Simulation summary

gaseous Mo(CO)3(PMe3), name: tricarbonyl(trimethylphosphine)molybdenum by ωB97M-V//ωB97X-D3(BJ) -> added-electron orbital character not attributable to occupied free-atom shells (geometry-optimized anion) 17 %, RMS radius of the excess-electron orbital in the relaxed anion 2.4 angstrom
diamond-cubic Ge in Fd-3m, interstitial Ni, with the pure elements as reservoirs by rev-vdW-DF2 with HSE06 band edges (remark: an unsure finite-size correction; a lower state may be missing; not checked against measurements) -> defect formation enthalpy with the Fermi energy at midgap 1.38 eV, equilibrium charge state for a mid-gap Fermi level 0.00 e